First-principles data

amorphous SiO2 surface with 4.1 OH groups per nm², band of the bend of OH bonded to Si (mixed with the Si-O stretch of OH bonded to Si; motion of the slab's own bonds; the highest in wavenumber of 4 such; one mode per cell) at the reacting site after the step O-H* + O-MoCl4* → (O)2MoCl3* + HCl (earlier: MoCl5 binds at O-H and loses Cl as HCl), 1.5 nm² cell by DFT (PBEsol) (remark: such values missed their lab check in r2SCAN+rVV10; one small patch, and a learned potential made the glass; the product may have lower forms) → harmonic frequency ω 1052 1/cm
perovskite SrZrO3, (111) film at +2% biaxial strain, space group P21/c, pseudocubic axes a ≤ b ≤ c by DFT (PBEsol) (remark: the same calculation in r2SCAN+rVV10 missed its lab check; r2SCAN+rVV10 missed a lab check of how strain shifts anatase's soft mode) → soft-mode frequency (E ∥ a) 131 1/cm, b-axis soft-mode frequency 131 1/cm, soft-mode wavenumber along c 107 1/cm, relative weight of the soft mode in the phonon part of the permittivity (E ∥ a) 0.14, soft-mode fraction of the ionic dielectric constant along b 0.14, Δε_soft/ε_ion along c 0.40
β-Si3N4 in P63/m, Al on Si's site next to C on N's site, charge 0, on the N site with 3 Si at 1.73 Å, atom: Al with 3 N at 1.82 Å and 1 C at 1.98 Å, part of the defect by HSE06 ΔSCF on r2SCAN geometries (remark: such values missed their lab check, which had only other elements) → Al 2p core-level binding energy shift relative to substitutional Al on the Si site in charge state -1 0.33 eV
Hf0.25Zr0.75O2, orthorhombic Pbca, antipolar, V_O site fraction 3.12%, uncompensated, stress-free, one quasi-random Zr24Hf8O62 cell by HSE06 on r2SCAN+rVV10 geometries (remark: not checked against measurements) → calculated energy band gap (counting any defect levels) 2.25 eV
single Ir adatom at an Ag-substituted B-type step of Ir(111), with every second edge atom replaced by Ag by transition-state theory on RPBE with r2SCAN+rVV10's prefactor (remark: the same calculation in r2SCAN+rVV10 missed its lab check on barriers; the adatom is metastable, as it's lower once it enters or rearranges the surface; the added element's arrangement is assumed) → hopping rate per path along the step edge, at its foot, at 25 °C 4200 s⁻¹, hopping rate per path along the step edge, at its foot, at 100 °C 230000 s⁻¹, hopping rate per path along the step edge, at its foot, at 250 °C 2.2e+07 s⁻¹, hopping rate per path along the step edge, at its foot, at 400 °C 2.7e+08 s⁻¹
Si(NH2)(OH)2-NH2 cluster model of silicon nitride at the third transition state of H3PO4-mediated Si–N bond hydrolysis in water, 3 further explicit waters, etchant at 1 mol/L, associative path; at this point: 2 H transfers by B3LYP-D4/C-PCM → silicon–nitrogen separation along the bond to the leaving group 2.051 Å, imaginary-mode frequency νi (magnitude) 348 1/cm
monoclinic (P21/c) Hf0.5Zr0.5O2 where Y and Ga occupy 6.25% and 6.25% of the cation sites and compensating vacancies occupy 3.12% of the O sites, stress-free, one quasi-random Hf14Zr14Y2Ga2O62 cell by r2SCAN+rVV10 (remark: not checked against measurements) → mean electronic dielectric constant 4.59
the gas-phase dissociative ionization e⁻ + BBr3(NCMe) → BBr2(NCMe) + Br⁺ + 2 e⁻, NCMe: acetonitrile by r2SCAN-D4//ωB97X-D3(BJ) (remark: not checked against measurements) → thermodynamic energy threshold E_thr at 0 K 14.54 eV
non-crystalline In–Ga–Zn oxide with [In]:[Ga]:[Zn] = 1:3:2, Ga atom (neighbours O at 1.84, 1.84 and 1.90 Å; H at 1.58 Å; nearest metal In at 3.00 Å; 1.58 Å from the defect) at an O vacancy holding one H (charge -1; as H on metal; the missing O was bonded to 2 In and 1 Ga; nearest metals In at 1.4 Å, In at 1.8 Å, Ga at 2.3 Å, Zn at 3.4 Å and Zn at 3.4 Å) by HSE06 on r2SCAN geometries (remark: such values missed their lab check; a learned potential made the glass; metals trap two of the electrons, and in HSE06 such forms are almost never as stable as charge +1) → nuclear quadrupole coupling constant C_Q of ⁷¹Ga -16.4 MHz, EFG asymmetry parameter η 0.85
aqueous-phase reaction between HCl and GeH2(GeH3)2 forming GeH2Cl(GeH3) and GeH4, undissociated molecules at 1 mol/L in pure water, no explicit solvent by ωB97M-V/C-PCM//B3LYP-D4 (remark: checked against only a few measurements) → reaction free energy at 25 °C -38.0 kJ/mol
single Sb atom on freestanding graphene with a divacancy whose 4 edge carbons each bind a single H by r2SCAN+rVV10 (remark: not checked against measurements) → through-sheet diffusion barrier from where the atom lands 2.76 eV
monolayer H-MoTe2 on a polar monolayer of α-In2Se3-type Ga2S3, 1×1 on 1×1 cells, the polar layer strained to fit, the polar layer's dipole towards H-MoTe2, which lies on its fourfold side by r2SCAN+rVV10 (remark: not checked against measurements) → calculated energy band gap 1.20 eV
C2H4 adsorbed on C49 TiSi2(021) with Si termination (a < c < b setting) by detailed balance with unit sticking on r2SCAN+rVV10//rev-vdW-DF2 (remark: the same calculation in rev-vdW-DF2 missed its lab check on binding energies) → log₁₀ of the desorption rate coefficient in s⁻¹ at 200 °C 2.4, log₁₀ of the desorption rate coefficient in s⁻¹ at 300 °C 4.9, log₁₀ of the desorption rate coefficient in s⁻¹ at 400 °C 6.6
ruthenium monoaluminide in Pm-3m, no. 221, V_Al–Ar complex, Ar next to 7 Al and 7 Ru, one Ru atom moved from its own site to a site of Al by r2SCAN meta-GGA → minimum Ar-Al distance 2.57 Å, minimum Ar-Ru distance 2.76 Å, distance from Ar to the nearest ideal Ru lattice site (vacant) 0.32 Å
diamond cubic Si in Fd-3m, As on Si's site next to interstitial N, charge +1, spin 1/2, about C1 symmetry, nucleus: Si with 4 Si at 2.33 to 2.36 Å, 3.72 Å from the atom with the most spin, the lower in isotropic coupling's size of 2 such by DD-PBE0 on HSE06 geometries (remark: this charge is never the stable one) → site spin magnetisation (Voronoi-cell integration) 0.030 electrons
CdI2-type hafnium(IV) sulfide, Sn on the Hf site by r2SCAN+rVV10 → dNN(Sn–S) at q = 0 2.56 Å, off-center displacement of Sn (charge state 0) 0.01 Å, dNN(Sn–S) at q = -1 2.59 Å, off-center displacement of Sn (charge state -1) 0.00 Å, dNN(Sn–S) at q = -2 2.61 Å, off-center displacement of Sn (charge state -2) 0.03 Å
bulk solid In2O3 in Ia-3, etch reaction 1/2 In2O3(s) + 3 HCl(g) + 2 CO(g) → InCl3(CO)2(g) + 1.5 H2O(g) by RPBE//r2SCAN+rVV10 (remark: only r2SCAN+rVV10 has a lab check's verdict) → ΔE_rxn per atom removed (overall reaction) -1.47 eV
nitrogen substituting for oxygen in amorphous InGaZnO4, at an O site originally bonded to In at 2.06 Å, Zn at 2.16 Å, In at 2.21 Å, In at 2.24 Å, Fermi level at the conduction band minimum, against ½N2 and ½O2 by HISS (remark: a learned potential made the glass; not checked against measurements, and a related check on crystals missed; one site in one model) → energy required to form the defect in charge state +1 7.07 eV
a shorted capacitor of tetragonal (P4mm) PbZr0.5Ti0.5O3 (001) between IrO2-ended SrIrO3(001) electrodes, 17 cation planes thick, ending in PbO, ordered alloy, cubic perovskite SrIrO3 strained to fit the film, abrupt single-domain model by spin-polarized r2SCAN+rVV10 on geometries relaxed without spin (remark: the same calculation in HSE06 missed its lab check; sensitive to spin) → n-type Schottky barrier with polarisation pointing away from the interface 1.88 eV, n-type Schottky barrier with polarisation pointing towards the interface 0.81 eV, Schottky barrier for holes ΦBp (P away from the contact) 0.94 eV, hole Schottky barrier height with polarization pointing toward the interface 2.01 eV
F atom elimination from IrF2(NH2) upon gas-phase electron capture to leave the IrF(NH2)⁻ anion by ωB97M-V//ωB97X-D3(BJ) (remark: not checked against measurements) → thermodynamic energy threshold E_thr at 0 K 1.85 eV
cyclo[CH2CH2CH2CH2CH2CH] adsorbed on Si-terminated tetragonal WSi2(112) by r2SCAN+rVV10//rev-vdW-DF2 (remark: the same calculation in rev-vdW-DF2 missed its lab check) → E_f (vs. CH4(g), H2(g)) 3.54 eV
wolfram in Im-3m, no. 229, nitrogen atoms inserted at random interstitial positions, 6.0 per 100 lattice sites, atoms at rest, averaged over directions by r2SCAN + Kubo-Greenwood on PBEsol geometries (remark: not checked against measurements; spin-orbit coupling, which is left out, would probably raise it) → ρ_res 44.3 μΩ·cm, specific residual resistivity of the defects ρ0/c 7.4 μΩ cm per % of sites
the gas-phase dissociative ionization e⁻ + PhCOOH → C7H5O2 (SMILES [O]C(=O)c1ccccc1) + H⁺ + 2 e⁻, parent molecule: benzoic acid by CCSD(T)//ωB97X-D3(BJ) → thermodynamic energy threshold E_thr at 0 K 18.27 eV
aqueous-phase oxidation of InCl2(H2O)-PH2 (a model cluster for InP) with H2O2 at the In-P bond, 3 further explicit waters, etchant at 1 mol/L, multistep oxidation by ωB97M-V/SMD//B3LYP-D4 (remark: this method missed its lab check; includes the metal's uptake of water; the metal may hold too few waters) → free energy of the pre-reaction complex with respect to the isolated reactants at 25 °C 14.2 kJ/mol, Gibbs free energy of the first transition state (H transfer) relative to the separated reactants at 25 °C 93.2 kJ/mol, Gibbs energy of the first intermediate relative to the separated reactants (with the bond whole and no new group other than water on the metal, 25 °C) 33.7 kJ/mol, G(TS2) − G(separated reactants) for the In–O bond-forming and H-transfer step at 25 °C 86.5 kJ/mol, second-intermediate free energy referenced to the free reactants (bond not yet broken, entering group other than water bonded to the metal, 25 °C) 27.6 kJ/mol, relative free energy of the product complex (PC) at 25 °C, with the sum of the isolated reactants set to zero -325.9 kJ/mol
tetragonal germanium(IV) oxide, Pb on the Ge site by HSE06 hybrid DFT → dNN(Pb–O) at q = 0 2.06 Å, off-center displacement of Pb (charge state 0) 0.00 Å
ZrCuSiP in P4/nmm, r2SCAN structure by HSE06 hybrid DFT → ρ₀λ product along a (constant mean free path approximation) 26.8 ×10⁻¹⁶ Ω m², (ρ₀λ)_c, constant mean free path 67.0 ×10⁻¹⁶ Ω m², resistivity scaling figure of merit ρλ (constant-λ approximation, from orientation-averaged σ) 33.5 ×10⁻¹⁶ Ω m²
pristine cobalt (0001) substrate, surface Co atom (bonded to 9 Co, and to Cl and Mo of the adsorbate; 0.3 Å above the adsorbate-free surface's top heavy atom) beside the adsorbed product of the step MoO2Cl* → MoO2* + Cl* (earlier: MoO2Cl2 dissociates at its bond to Cl), coverage 1.19 per nm² by r2SCAN on r2SCAN+rVV10 geometries (remark: the product may have lower forms) → ground-state Bader charge of Co 0.08 e, QTAIM charge of Co in the presence of the core hole, including the hole's charge -0.02 e, spin magnetic moment localised on the cobalt site in the ground state (GS) 1.83 μ_B, Co local magnetic moment (spin part, with core hole) 0.44 μ_B
non-crystalline In–Ga–Zn oxide with [In]:[Ga]:[Zn] = 2:1:2, Zn atom (with a share of the trapped electrons; neighbours O at 1.97, 2.02 and 2.19 Å; nearest metal Ga at 2.55 Å; 1.58 Å from the defect) at an O vacancy (charge 0; the missing O was bonded to 1 In, 1 Ga and 1 Zn; nearest metals Ga at 1.5 Å, Zn at 1.6 Å, In at 2.2 Å, Zn at 3.3 Å and Zn at 3.4 Å) by HSE06 on r2SCAN geometries (remark: such values missed their lab check; a learned potential made the glass) → ⁶⁷Zn quadrupolar coupling constant C_Q 20.6 MHz, EFG asymmetry parameter η 0.58
3C-carborundum, Mo on the C site, charge +2, Mo relaxed off the site by DFT (PBEsol) (remark: from a small supercell, whose images affect the defect strongly) → Mo self-force constant along the softest principal axis 15.2 eV/Å², intermediate principal on-site spring constant k_mid of molybdenum 31.0 eV/Å², largest eigenvalue of the on-site force-constant matrix of Mo 31.0 eV/Å²
gas-phase reaction Ta(NtBu)(NEtMe)3 + HF → Ta(NtBu)F(NEtMe)2 + HNEtMe by transition-state theory on ωB97M(2)//PBE0-D3(BJ) (remark: not checked against measurements; the reactants first form a complex; the barrier from the reactants' complex may be much higher) → log10 of the pseudo-first-order rate constant in s⁻¹ at 100 Pa of co-reactant and 200 °C 5.5, log10 of the pseudo-first-order rate constant in s⁻¹ at 100 Pa of co-reactant and 300 °C 4.9, log10 of the pseudo-first-order rate constant in s⁻¹ at 100 Pa of co-reactant and 400 °C 4.5
β-gallium sesquioxide in C2/m, no. 12, La on the Ga site, octahedral Ga site, neutral by HSE06 hybrid DFT → La–O distance (6th nearest O atom) 2.43 Å, spring constant along the line from lanthanum to the 6th closest oxygen atom 3.9 eV/Å²
pristine molybdenum (110) substrate, O atom (bonded to C, and to 2 Mo of the surface; one of 2 alike) of intact adsorbed CO2, coverage 0.89 per nm² by RPBE ΔSCF on r2SCAN+rVV10 geometries (remark: not checked against measurements; at best metastable, as a reacted form is lower) → ΔEB(O 1s) relative to C-bonded O in CO2 gas with the surface's pre-adsorption work function added -5.76 eV